Ag4Bi3SbO4S4 (I4mm, tetragonal) | rev-vdW-DF2 (remark: doubtful: the cell and its end members may not have kept one structure) | E_mix (ref. AgBiOS and AgSbOS, both P4/nmm): -5.979 meV/atom